{"compound": "As dangling bond (back-bonded to two Ga and one Al) near the Al₂O₃/As-terminated GaAs(001) interface", "system": "1.0 Å into the GaAs from interface 2, the lower As-terminated (001) face of GaAs against Al2O3, total charge 0, reaction: among the atoms of As• + HF, a step that breaks As-H and Al-F and forms As-H and Al-F", "method": "HSE06", "remark": "one path at one site in one model; a more direct path may be much lower; the dangling bond's spin starts on another atom; an end point may not be fully relaxed; more than one step, with one saddle converged; not checked against measurements", "energy of the transition state relative to the neutral passivated site alone and a free H atom [eV]": -1.01}
{"compound": "N dangling bond (backed by three Si) near the interface of Si3N4 on Si(111)", "system": "5.2 Å into the amorphous Si3N4 from interface 1, total charge 0, reaction: N• + H2 → N-H + H", "method": "LC-ωPBE", "remark": "one path at one site in one model; not checked against measurements", "energy of the transition state relative to the neutral passivated site alone and a free H atom [eV]": 0.78, "energy of the final state relative to the neutral passivated site alone and a free H atom [eV]": 0.22}